Simulation summary

Li3Sb [P63/mmc], (11-20) surface, 6.8 Å film; GGA-PBE; ionization potential (IP) 3.94 eV [expt.: Li3Sb (α, Na3As type, P63/mmc): ionisation energy = 3.9 eV (photoemissive threshold)]